Calculated properties

Within PBEsol, LiCu2TaSeS3 [C2] is found to have a ΔEf of -0.8 eV atom⁻¹.

Within r2SCAN, rhombohedral HgZn4Te5 [R3m] (+2% uniaxial deformation along [0001], cell otherwise fixed) is found to have an electron effective mass m* of 0.08 mₑ.

A two-dimensional structure of Al2Si2P3Br3 was studied in PBEsol (remark: doubtful), where its VBM depth below vacuum equals 6.2 eV.

orthorhombic CSe [Pnma] was studied in HSE06+D3, where its calculated smallest valence-to-conduction band gap at the same k-point equals 4.220 eV.

monoclinic C4H6As10 [P21/c] (under 2 GPa pressure) was studied in r2SCAN+D3(BJ), where its cell volume per atom equals 15 A^3/atom.

Cu6AlGe [P4/mmm] was studied in PBEsol (remark: without LO-TO splitting), where its highest optical phonon frequency at Γ equals 299 cm^-1.

hexagonal W2AlC [P63/mmc] was studied in SevenNet-0 (machine-learned potential), where its Voigt–Reuss–Hill shear modulus equals 45.80 GPa, its polycrystalline Young's modulus (Hill) equals 127.5 GPa, its C11 equals 257.9 GPa, its C12 equals 141.2 GPa, its C13 equals 173.1 GPa and its C33 equals 306.1 GPa.

Within SevenNet-l3i5 (machine-learned potential), monoclinic ScGaAl2N4 [Pm] (ordering with Pm symmetry, 62% of pairs unlike) is found to have a total energy minus that of the Pm configuration in which 46% of pairs are unlike of -21.97 meV per atom.

hexagonal Mg2CoAl [P63/mmc] was studied in PET-OMat-S (machine-learned potential) (remark: without LO-TO splitting), where its highest optical phonon frequency at Γ equals 343 cm^-1.

Within r2SCAN, rhombohedral Pd3PtTe6 [R3m] is found to have an electronic DOS in a window of about ±0.2 eV centered on the Fermi energy of 0.353 states/eV per atom.

Within rSCAN, Y5Ge3 [P63/mcm] is found to have an electronic DOS in a window of about ±0.4 eV centered on the Fermi energy of 0.537 states/eV per atom.

Within PBEsol+DMFT, B20 MnSi ((110) in-plane biaxial strain of +0.5%) is found to have a largest long-lived d-shell local moment in the paramagnetic state of 0.670 μB, a max. instantaneous d moment of 1.964 μB and a quasiparticle mass renormalization of 1.817.